With PBEsol, we obtain for CdAl2Se2Te2 in C2 (+3% biaxial strain in the (001) plane, other dimensions held) (remark: doubtful) a hole mass (harmonic mean over directions) of 0.358 m_e.